DFT results

hexagonal barium aluminum phosphide (BaAl2P2) (P63/mmc, No. 194), As-on-P substitution, substitution level 1/12; PET-OMAD-S (machine-learned potential); substitution energy E_sub 0.13 eV
rhombohedral zirconium niobium carbide (Zr3NbC4) (R-3m, No. 166), Hf-on-Zr substitution (site 1 of 2), substitution level 1/12; PET-OMAD-S (machine-learned potential); substitution energy E_sub -0.12 eV
orthorhombic copper aluminum selenide (CuAlSe2) (Amm2, No. 38), Si-on-Al substitution, substitution level 1/9; MACE-MPA-0 (machine-learned potential) (remark: doubtful: it includes the strain energy of another functional's geometry); substitution energy E_sub 1.31 eV
CaMn2Sb2 (P-3m1), Bi substituting for Sb, 1 in 12; PBE; substitution energy E_sub 0.56 eV
tetragonal ruthenium cobalt silicide (Ru2Co3Si5) (P4/mmm, No. 123), Ga-on-Co substitution (14-fold site), substitution level 1/12; r2SCAN+rVV10 (remark: doubtful: it includes the strain energy of another functional's geometry); substitution energy E_sub 2.96 eV
cubic hafnium niobium nitride (Hf3NbN4) (Pm-3m, No. 221), S-on-N substitution (next to 6 Hf), substitution level 1/16; PBEsol; substitution energy E_sub 3.47 eV
trigonal TiSnS3Se (P3m1, No. 156), Bi-on-Se substitution, substitution level 1/4; LDA (remark: doubtful: it includes the strain energy of another functional's geometry); substitution energy E_sub 1.61 eV
tetragonal intermetallic RuAl2 (I4/mmm, No. 139), Cu-on-Ru substitution, substitution level 1/9; PBEsol (remark: doubtful: it includes the strain energy of another functional's geometry); substitution energy E_sub 1.80 eV
tetragonal intermetallic BaAl4 (I4/mmm, No. 139), K-on-Ba substitution, substitution level 1/5; PBE (remark: doubtful: it includes the strain energy of another functional's geometry); substitution energy E_sub 1.45 eV
monoclinic TiSn3S4Se4 (Cm, No. 8), P-on-S substitution (site 2 of 3), substitution level 1/8; PET-MAD-S 1.6 (machine-learned potential); substitution energy E_sub 2.54 eV
sillimanite (Al2SiO5) (Pnma, No. 62), Cd-on-Al substitution (4-fold site), substitution level 1/8; SevenNet-0 (machine-learned potential); substitution energy E_sub 7.42 eV
tetragonal intermetallic IrRhAl4 (I4/mmm, No. 139), Zn-on-Rh substitution, substitution level 1/4; MACE-MPA-0 (machine-learned potential); substitution energy E_sub 2.72 eV
Ge4Si (R-3m), P substituting for Si, 1 in 14; r²SCAN (remark: doubtful); substitution energy E_sub 0.61 eV
CsKHCl (P4mm), S substituting for Cl, 1 in 8; PET-OMat-S (machine-learned potential); substitution energy E_sub 2.49 eV
orthorhombic hafnium zirconium oxide (HfZr3O8) (Pmm2, No. 25), N-on-O substitution (site 6 of 6), substitution level 1/16; SevenNet-l3i5 (machine-learned potential); substitution energy E_sub 5.41 eV
rhombohedral Mo2S3Se (R3m, No. 160), Ga-on-Mo substitution (next to 6 S), substitution level 1/8; MACE-MPA-0 (machine-learned potential) (remark: doubtful: it includes the strain energy of another functional's geometry); substitution energy E_sub 3.18 eV
cubic intermetallic ZrNi4Zn (F-43m, No. 216), Hf-on-Zr substitution, substitution level 1/4; MACE-MPA-0 (machine-learned potential); substitution energy E_sub -0.13 eV
hexagonal WVSe2Te2 (P-6m2, No. 187), As-on-Te substitution, substitution level 1/8; rVV10; substitution energy E_sub 0.52 eV
tetragonal barium zirconium titanium oxide (Ba2ZrTiO6) (P4mm, No. 99), F-on-O substitution (next to 1 Ti), substitution level 1/24; SevenNet-l3i5 (machine-learned potential); substitution energy E_sub -0.91 eV
CdPt3 (Pm-3m), In substituting for Cd, 1 in 8; PBEsol; substitution energy E_sub -0.74 eV
trigonal MoSiC2 (P3m1, No. 156), Fe-on-Mo substitution (site 1 of 2), substitution level 1/8; MACE-MPA-0 (machine-learned potential); substitution energy E_sub 0.99 eV
Au2In2SnSb (Pmm2), Ag substituting for In (site 1 of 4), 1 in 8; PBEsol; substitution energy E_sub 0.20 eV
trigonal WMo3Se4Te4 (P3m1, No. 156), I-on-Te substitution (site 1 of 4), substitution level 1/12; PBE+D3(BJ); substitution energy E_sub 0.66 eV
orthorhombic lead germanide (PbGe7) (Pmm2, No. 25), As-on-Ge substitution (site 4 of 5), substitution level 1/28; r²SCAN; substitution energy E_sub 0.20 eV
ZnSiO3 (R32), Cu substituting for Zn, 1 in 8; PBEsol; substitution energy E_sub 2.26 eV
Ge2Si5 (R3m), B substituting for Si (site 3 of 10), 1 in 30; LDA (remark: doubtful: it includes the strain energy of another functional's geometry); substitution energy E_sub 0.69 eV
β-Si3N4 (P63/m), S substituting for N (site 1 of 2), 1 in 16; PBE (remark: doubtful); substitution energy E_sub 5.46 eV
monoclinic GeSi2N4 (Pm, No. 6), C-on-N substitution (site 3 of 8), substitution level 1/16; PBEsol; substitution energy E_sub 3.46 eV
cubic intermetallic HgTi3 (Pm-3m, No. 221), Zn-on-Hg substitution, substitution level 1/8; LDA; substitution energy E_sub 0.04 eV
tetragonal barium copper selenide (BaCu2Se2) (I4/mmm, No. 139), Cl-on-Se substitution, substitution level 1/10; MACE-MPA-0 (machine-learned potential); substitution energy E_sub -0.38 eV
orthorhombic tantalum silicide (Ta5Si3) (Fmmm, No. 69), Sb-on-Si substitution (10-fold site), substitution level 1/12; SevenNet-0 (machine-learned potential); substitution energy E_sub 1.15 eV
A15 Ti3Ir, Fe-on-Ir substitution, substitution level 1/8; PBE; substitution energy E_sub 2.16 eV